Hf₀.₅Zr₀.₅O₂ (polar orthorhombic, No. 29) doped with Si and Ce on 3.12% and 3.12% of the cation sites respectively, stress-free, one quasi-random Hf15Zr15SiCeO64 cell by r2SCAN+rVV10 -> ECN of Si 4.7, average bond length of Si 1.761 Å, ECN of Hf 6.7, average bond length of Hf 2.129 Å, ECN of Zr 6.7, average bond length of Zr 2.146 Å